- tetragonal CsInBr2Cl (I4/mmm): an independent-particle absorption spectrum (r²SCAN+rVV10, shifted to HSE06's gap) theoretical maximum solar cell efficiency for a film 50 nm thick 9.5 %, optical anisotropy Δn (589 nm) 0.598, real part of the complex refractive index at 589 nm 4.69, calculated optical absorption edge minus bandgap 0.75 eV
- monoclinic Sn2P2Se6 (tin selenohypodiphosphate) (P2_1/c): an independent-particle absorption spectrum (r²SCAN+rVV10, shifted to HSE06's gap) theoretical maximum solar cell efficiency for a film 50 nm thick 11.2 %, optical anisotropy Δn (589 nm) 0.257, real part of the complex refractive index at 589 nm 3.81, calculated optical absorption edge minus bandgap 0.29 eV
- hexagonal K5AuAs2 (P6_3/mmc): an independent-particle absorption spectrum (r²SCAN+rVV10, shifted to HSE06's gap) theoretical maximum solar cell efficiency for a film 50 nm thick 10.0 %, optical anisotropy Δn (589 nm) 1.873, real part of the complex refractive index at 589 nm 3.36, calculated optical absorption edge minus bandgap 0.52 eV